First-principles data

The (01-12) surface of BaMnO2 (space group P3121) (slab: large) was studied in learned potential, on a structure that it relaxed and DFT didn't, where its CO adsorption energy from a machine learning potential (structure relaxed with that potential, not DFT) equals -1.00 eV.